DFT results

formula & symmetry & system & theory & result \\
\hline
InAsSe & Pnma & (001) surface & r2SCAN+rVV10 & ionization potential 5.43 eV \\
SnCuTi(11-20) & P63mc, No. 186 & - & r2SCAN+rVV10 & work function 4.48 eV \\
Zn3Ga2Se6 & R3 & - & HSE06 with spin-orbit coupling where it matters, over all directions & mean electron mass 0.19 electron masses \\
Co2(CO3)(OH)2 & P21/c, No. 14 & - & r2SCAN+U & volume 8.9 Å³ per atom \\